r2SCAN gives a Ga atom (with a share of the trapped electrons; neighbours O at 1.81, 1.86 and 1.88 Å; nearest metal Zn at 2.60 Å; 1.24 Å from the defect) at an O vacancy (charge 0; the missing O was bonded to 2 Ga and 1 Zn; nearest metals Ga at 1.2 Å, Ga at 1.6 Å, Zn at 2.1 Å, Zn at 2.8 Å and Ga at 3.2 Å) in amorphous GaZnO_x (Ga/Zn = 1/1) (remark: a learned potential made the glass) a change in s-orbital occupation in the atomic sphere relative to the same atom in the defect-free structure of 0.05.